DFT results

With DFT-PBEsol, we obtain for ZrO₂ with the monoclinic P21/c structure, Y acceptors on 6.25% of the cation sublattice, O-site vacancies (1.56%) providing charge compensation (+1% biaxial strain relative to the polar phase's (001) plane, lowest-energy orientation for this phase, one Zr₃₀Y₂O₆₃ SQS cell) (remark: not checked against measurements) a ΔE relative to the polar Pca2_1 film of -41.9 meV per formula unit.

Calculations on an O atom (bonded to 3 Ga at 1.85 to 2.01 Å) in a-In–Ga–Zn–O with cation ratio In:Ga:Zn = 1:2:1 (non-defective cell, melt-quench realization 3) with LAK on r2SCAN geometries (remark: such values missed their lab check; a learned potential made the glass) yield a ¹⁷O quadrupole coupling constant (C_Q) of 5.01 MHz.

Calculations on a surface Ti atom (bonded to 5 N, and to N of the adsorbate; 0.1 Å below the adsorbate-free surface's top heavy atom) beside intact adsorbed HNMe2 on clean (100) surface of TiN (surface coverage 0.86 nm⁻²) with RPBE ΔSCF on r2SCAN+rVV10 geometries (remark: its lab check passed, but had no case like this; its calibration, in a metal, may not carry over) yield a Ti 2p3/2 binding energy (referenced to the Fermi level, calibrated to one measured line) of 454.88 eV.

Calculations on an F atom (bonded to W, and to Hf of the surface; one of 2 alike) of intact adsorbed WF6 on bare m-HfO₂(1̄11) surface (surface coverage 0.76 nm⁻²) with PBEsol ΔSCF on r2SCAN+rVV10 geometries (remark: not checked against measurements; at best metastable, as a reacted form is lower) yield a ΔBE(F 1s) vs. F bonded to W in WF₆(g) of -3.12 eV.